Sr2Fe4CP3 (Amm2) | r2SCAN | formation energy from the elements: -0.5 eV/atom
Na2Nb3B10 (P6/mmm) | PBE | compression modulus: 154 GPa